Crystal, Space group, Functional, Result
U2In3Sn3, "Pmmm, orthorhombic", r2SCAN, mean atomic volume 25.3 Å³ per atom
Mn2CoSb, "Cmcm, orthorhombic", r2SCAN, density 7.93 g/cm³; atomization energy per atom 3.47 eV/atom